With r2SCAN, we obtain for a dilute Si solute in TbRhZn (space group Pnma) (remark: it replaces Zn) a heat of solution at saturation of 0.36 eV and a change of volume of -1.0 Å³ per solute atom.
Calculations on Y on Ca's site in CaF2 (space group Fm-3m) (in the growth that favours it most) with r²SCAN with HSE06 band edges (remark: further charges may be stable) yield a formation energy with Fermi level at valence band top (charge +1) of -7.38 eV and a formation energy with Fermi level at valence band top (charge -1) of 10.62 eV.
With r²SCAN+rVV10 with HSE06 band edges, we obtain for oxygen incorporated on the tellurium sublattice (O<sub>Te</sub>) in magnesium telluride (space group F-43m, No. 216) a transition level above valence band (+1/0) of 0.19 eV, a transition level below conduction band (+1/0) of 3.15 eV, a transition level above valence band (0/-1) of 2.84 eV and a transition level below conduction band (0/-1) of 0.49 eV.
Calculations on a randomly substituted solid solution of Ni<sub>x</sub>Co<sub>1−x</sub>TiO<sub>3</sub> (x = 0.75) (space group R-3, No. 148) with HSE06 yield a calculated band gap of 3.7 eV.
Calculations on a (131) slab of CaTi2O4-type magnesium chromite (a half layer of O termination above a half layer of MgO, a half layer of Cr<sub>2</sub>O, a half layer of MgO, a half layer of O and O, from the bulk band edges) with HSE06 yield an ionization energy of 5.6 eV.
With r²SCAN+rVV10 with HSE06 band edges, we obtain for a sulfur monovacancy (V<sub>S</sub>) in Rb<sub>6</sub>InP<sub>3</sub>S<sub>14</sub> (space group C2/c, No. 15) (8f (0.04, 0.48, 0.13)) (remark: From another starting structure this defect rearranged the whole cell, so a lower form exists, its energies are upper limits, and its levels may be wrong) a zero phonon line (hole capture at charge -1) of 2.58 eV, a relaxation energy (hole capture at charge -1) of 0.91 eV, a mean phonon energy (hole capture at charge -1) of 24 meV, a lower bound on the Huang Rhys factor (hole capture at charge -1) of 38.0, a classical barrier to nonradiative capture (hole capture at charge -1) of 0.76 eV and an emission peak if radiative (hole capture at charge -1) of 1.67 eV.
Calculations on a silicon interstitial (Si<sub>i</sub>) in thortveitite (scandium pyrosilicate) (space group C2/m, No. 12) (growth conditions giving the lowest defect formation energy) with r²SCAN with HSE06 band edges (remark: further charges may be stable) yield a formation energy with Fermi level at valence band top (charge +4) of -9.51 eV, a formation energy with Fermi level at valence band top (charge +3) of -5.95 eV, a formation energy with Fermi level at valence band top (charge +2) of -3.12 eV, a formation energy with Fermi level at valence band top (charge +1) of 1.00 eV and a formation energy with Fermi level at valence band top (charge 0) of 5.42 eV.
With r²SCAN+rVV10 with HSE06 band edges, we obtain for a sulfur monovacancy (V<sub>S</sub>) in Cd<sub>3</sub>TeS<sub>2</sub> (space group Fdd2, No. 43) (Wyckoff position 8a at (0, 0, 0.14), chemical potentials most favourable to the defect) (remark: further charges may be stable) a formation energy with Fermi level in mid gap of 1.32 eV.
Calculations on nitrogen incorporated on the sulfur sublattice (N<sub>S</sub>) in NaCuTiS<sub>3</sub> (space group Pnma, No. 62) (4c site (0.09, 0.25, 0.57), most favorable growth conditions for this defect) with r²SCAN with HSE06 band edges yield a formation energy with Fermi level in mid gap of 1.30 eV.
Calculations on the (110) surface plane of Gd₂US₅ (space group Pnma, orthorhombic) (top layer S, then 2 S) with r2SCAN yield a tensile surface stress averaged over directions of 0.7 N/m.
Calculations on the (11-20) surface of CdGa4Sb4S (space group R3m) (ending in CdGa4Sb4S over CdGa4Sb4S) with r²SCAN+rVV10 yield an outer atoms move out from slab middle (Ga) of -0.47 Å, an outer atoms move out from slab middle (Sb) of 0.32 Å, an outer atoms move out from slab middle (S) of -0.17 Å and an outer atoms move out from slab middle (Cd) of -0.67 Å.
With HSE06, we obtain for In on Hf's site next to Sn on Hf's site in monoclinic HfO2 (space group P21/c) (remark: shallow levels aren't counted) a lowest stable charge of -3 e.